Simulation summary

We ran r2SCAN+rVV10 on the reaction Si-CH3 + H2S → Si-SH + CH4 of one molecule with one Si-CH3 bond in porous organosilicate glass (SiCOH) with two methyl groups to three Si (modelled as Si27C18O45H54) (at one 1.84 Å bond picked as typical, with the attacked Si bonded to O at 1.62, O at 1.62, O at 1.64 and C at 1.84 Å, and the leaving C to H at 1.09, H at 1.09, H at 1.09 and Si at 1.84 Å at angles of 111°, 111° and 111° to the bond, before the molecule comes) (remark: the glass is a bond-switching model) and found that its Bader charge on Si at the site of attack is 3.16 e and its net Bader charge on the departing C is -0.76 e. We ran r2SCAN+rVV10 on SiH3(NiPr2) adsorbed on the clean Pd(111) surface (coverage 0.95 per nm², intact) (remark: at best metastable, as a reacted form is lower in r2SCAN+rVV10) and found that its net QTAIM charge of the adsorbate is 0.03 e and its work function change upon adsorption is -0.42 eV. We ran optB88-vdW//rev-vdW-DF2 on (CH3)2NNH2 adsorbed on the Rh(111) surface with 1.9 preadsorbed Cp ligands per nm² (1.57 nm² cell) (remark: the same calculation in rev-vdW-DF2 missed its lab check on clean surfaces; the clean surface's cell may differ in width) and found that its shift in adsorption energy vs. the clean surface (positive if weaker) is 0.37 eV. When cation-codoped polar orthorhombic ZrO2 containing Ge (3.12% of cation sites) and Sn (3.12% of cation sites) (stress-free, one quasi-random Zr30GeSnO64 cell, uniform polarization reversal with the polar and spacer layers swapping roles) is calculated with r2SCAN+rVV10 (remark: the band's highest image may be no saddle), the volume per cation site (TS) is 33.94 Å³ and the calculated Eg (at the transition state) is 4.45 eV.